DFT results

Hg3Zn4Se7 [I-4m2], on the lattice of Hg3Zn4S7 by HSE06 => calculated minimum direct energy gap 1.478 eV
CsNaOsO4 [No. 82], on the lattice of RbNaOsO4 by LDA => calculated minimum direct energy gap 1.160 eV
Si3Ge2Sn [No. 119] by HSE12s => calculated minimum direct energy gap 0.729 eV
Ca2ScTaO6 [No. 123] by WC => calculated minimum direct energy gap 2.872 eV
AgSnGaF6 [P312], at 10 GPa by DD-r²SCANH => calculated minimum direct energy gap 5.207 eV
Sn6SeTe5 [No. 12], on the lattice of Pb6SeTe5 by TASK => calculated minimum direct energy gap 0.558 eV
MgSnGe2O6 [No. 146] by HSE06 => calculated minimum direct energy gap 4.037 eV, hole effective mass m_h* harmonically averaged over directions 0.846 m_0
YScAl2N4 [No. 12], +1.5% biaxial strain in the (001) plane by HSE06 => calculated minimum direct energy gap 2.769 eV